The recoil ejection of SiCl from the surface of Si(100)-(2×1):H surface (one H per dimer atom) after substitution of Cl for H at 3.4 sites/nm² (single 10.13 eV recoil event, entire SiCl fragment knocked perpendicularly away from the surface, initially held by 3 Si–Si bonds with its Si atom 1.96 Å lower than the highest atom, lateral cell area 1.18 nm², 0 K) was studied in r²SCAN molecular dynamics, where its largest force drawing SiCl back toward the surface equals 4.95 eV/Å, its outward normal displacement Δz of SiCl at the force maximum equals 1.18 Å, its polar ejection angle θ of SiCl at the moment of escape equals 22 degrees, its translational kinetic energy of SiCl parallel to the surface at the moment of escape equals 0.13 eV, its rovibrational kinetic energy of SiCl as it clears the surface equals 0.30 eV and its slab KE as the SiCl fragment clears the surface equals 1.14 eV.